{"compound": "L12 FeNi3", "space_group": "Pm-3m, cubic", "method": "GGA-PBEsol", "remark": "doubtful: the cell and its end members may not have kept one structure", "mixing energy relative to Fe and Ni in the Fm-3m structure [meV atom⁻¹]": -98.55}